Computed values

DFT (PBE) gives the (001) facet of tungsten digermanide (I4/mmm, no. 139) (12.4 Å slab) a near-Fermi-level density of states (DOS, window half-width ≈ 0.2 eV) of 0.741 states/eV per atom.
DFT (r2SCAN) predicts that the (100) facet of molybdenum diarsenide (C2/m, no. 12) (15.8 Å slab) has a near-Fermi-level density of states (DOS, window half-width ≈ 0.2 eV) of 0.465 states/eV per atom.
DFT (PBE) gives the (100) facet of PdAu (P4/nmm, no. 129) (5.7 Å slab) a near-Fermi-level density of states (DOS, window half-width ≈ 0.2 eV) of 1.190 states/eV per atom.
DFT (PBEsol) gives a free-standing 2D crystal of Janus PtSSe (3-layer-thick film) (remark: doubtful) a near-Fermi-level density of states (DOS, window half-width ≈ 0.2 eV) of 0.156 states/eV per atom.
DFT (PBEsol) gives VWSi4 (Cmmm, no. 65) a near-Fermi-level density of states (DOS, window half-width ≈ 0.2 eV) of 0.327 states/eV per atom.
DFT (PBE) gives NiCu (Pm-3m, no. 221) (remark: doubtful) a near-Fermi-level density of states (DOS, window half-width ≈ 0.2 eV) of 1.238 states/eV per atom and a spin polarisation near the Fermi level of -28.81 %.
PBE+D3(BJ) predicts that CuSb2GaSe5 (P3m1) has a near-Fermi-level density of states (DOS, window half-width ≈ 0.2 eV) of 0.202 states/eV per atom.
DFT (PBEsol) predicts that HfZrSe4 (R-3m, no. 166) has a near-Fermi-level density of states (DOS, window half-width ≈ 0.2 eV) of 0.355 states/eV per atom.
DFT-LDA gives the (001) facet of MoAl12 (Im-3, no. 204) (11.4 Å slab) a near-Fermi-level density of states (DOS, window half-width ≈ 0.2 eV) of 0.446 states/eV per atom.
DFT (PBEsol) gives the (0001) facet of Sc3Al (P6_3/mmc, no. 194) (9.9 Å slab) a near-Fermi-level density of states (DOS, window half-width ≈ 0.2 eV) of 1.629 states/eV per atom.
optB88-vdW predicts that the (110) surface of CoRhAl2 (P4/mmm) (4.2 Å film) has a near-Fermi-level density of states (DOS, window half-width ≈ 0.2 eV) of 1.010 states/eV per atom, a spin polarisation near the Fermi level of -40.05 % and a highest spin magnetic moment among all atomic sites of 0.702 μ_B.
optB88-vdW gives Zr2Ga (I4/mcm) a near-Fermi-level density of states (DOS, window half-width ≈ 0.2 eV) of 0.935 states/eV per atom.
DFT (PBE) gives the (110) surface of CoCuAl2 (P4/mmm) (8.2 Å film) a near-Fermi-level density of states (DOS, window half-width ≈ 0.2 eV) of 0.488 states/eV per atom, a spin polarisation near the Fermi level of -11.75 % and a highest spin magnetic moment among all atomic sites of 0.558 μ_B.
DFT-LDA gives the (11-20) surface of BaAu2 (P6/mmm) (7.2 Å film) (remark: doubtful) a near-Fermi-level density of states (DOS, window half-width ≈ 0.2 eV) of 0.258 states/eV per atom.
DFT-LDA gives the (11-20) facet of PbGe (R-3m, no. 166) (6.9 Å slab) (remark: doubtful) a near-Fermi-level density of states (DOS, window half-width ≈ 0.2 eV) of 0.382 states/eV per atom.
DFT (r2SCAN) gives the (010) facet of PtPdSi2 (Pmc2_1, no. 26) (6.0 Å slab) a near-Fermi-level density of states (DOS, window half-width ≈ 0.2 eV) of 0.436 states/eV per atom.
WC gives Ta2Nb3N5 (Amm2, no. 38) a near-Fermi-level density of states (DOS, window half-width ≈ 0.2 eV) of 0.076 states/eV per atom.
DFT (PBE) gives the (110) facet of sodium thallide (Pm-3m, no. 221) (8.1 Å slab) a near-Fermi-level density of states (DOS, window half-width ≈ 0.2 eV) of 0.636 states/eV per atom.
DFT (PBE) predicts that the (11-20) surface of Ge4SiC3 (P3m1) (6.7 Å film) has a near-Fermi-level density of states (DOS, window half-width ≈ 0.2 eV) of 0.235 states/eV per atom.
DFT (r2SCAN) predicts that the (110) facet of B2 LuAu (9.8 Å slab) (remark: doubtful) has a near-Fermi-level density of states (DOS, window half-width ≈ 0.2 eV) of 0.651 states/eV per atom.
DFT (PBE) predicts that the (10-11) facet of Pt3Pd2 (R-3m, no. 166) (4.8 Å slab) (remark: doubtful: the average over energy may be far from the value at the Fermi level itself, and can even change the other way) has a near-Fermi-level density of states (DOS, window half-width ≈ 0.2 eV) of 1.807 states/eV per atom.
DFT-LDA predicts that V2CO (R-3m, no. 166) has a near-Fermi-level density of states (DOS, window half-width ≈ 0.2 eV) of 0.508 states/eV per atom, an average band velocity magnitude at EF of 4.164 10⁵ m/s, a GH of 136.9 GPa, a Young's modulus E in the Hill approximation of 355.1 GPa, an elastic stiffness coefficient c11 of 496.9 GPa and an elastic stiffness coefficient c12 of 205.1 GPa.
DFT (PBEsol) predicts that the (010) facet of TiNbCN (C2/m, no. 12) (6.1 Å slab) has a near-Fermi-level density of states (DOS, window half-width ≈ 0.2 eV) of 0.456 states/eV per atom.
WC gives the (111) surface of NiSi2 (Fm-3m) (12.6 Å film) a near-Fermi-level density of states (DOS, window half-width ≈ 0.2 eV) of 0.329 states/eV per atom.
DFT (PBEsol) gives the (11-20) facet of Cr2SbTe (P-6m2, no. 187) (6.0 Å slab) a near-Fermi-level density of states (DOS, window half-width ≈ 0.2 eV) of 0.564 states/eV per atom, a spin polarisation near the Fermi level of 15.43 % and a highest spin magnetic moment among all atomic sites of 3.313 μ_B.
DFT (PBE) gives the (0001) surface of NbCo3 (P63/mmc) (8.3 Å film) a near-Fermi-level density of states (DOS, window half-width ≈ 0.2 eV) of 1.802 states/eV per atom.
DFT-LDA predicts that the (100) facet of CaMnZn2 (P4/nmm, no. 129) (4.0 Å slab) has a near-Fermi-level density of states (DOS, window half-width ≈ 0.2 eV) of 0.707 states/eV per atom, a spin polarisation near the Fermi level of -43.49 % and a highest spin magnetic moment among all atomic sites of 3.316 μ_B.
DFT (r2SCAN) gives Ru3Co4 (C2/m) a near-Fermi-level density of states (DOS, window half-width ≈ 0.2 eV) of 1.271 states/eV per atom.
rev-vdW-DF2 predicts that the (10-10) facet of hexagonal Pd2Ge (P-62m, no. 189) (5.8 Å slab) has a near-Fermi-level density of states (DOS, window half-width ≈ 0.2 eV) of 0.323 states/eV per atom.
DFT-LDA predicts that the (010) facet of orthorhombic iron tetraboride (7.9 Å slab) has a near-Fermi-level density of states (DOS, window half-width ≈ 0.2 eV) of 0.350 states/eV per atom, a spin polarisation near the Fermi level of -8.85 % and a highest spin magnetic moment among all atomic sites of 0.345 μ_B.
DFT (r2SCAN) predicts that the (0001) facet of ThCd3 (P6_3/mmc, no. 194) (9.8 Å slab) (remark: doubtful) has a near-Fermi-level density of states (DOS, window half-width ≈ 0.2 eV) of 0.622 states/eV per atom.
DFT (PBE) gives a slab cut parallel to the (110) plane of MgRh (t ≈ 11 Å, outermost Rh atoms replaced with Au) a near-Fermi-level density of states (DOS, window half-width ≈ 0.2 eV) of 0.435 states/eV per atom.